{"compound": "Eu7GdEr8Te16", "space_group": "R-3m", "method": "r2SCAN+rVV10", "formation enthalpy [eV atom⁻¹]": -1.7}
{"compound": "(131) CaTi2O4 surface", "space_group": "Cmcm", "method": "r2SCAN meta-GGA", "surface energy σ [J/m2]": 1.2}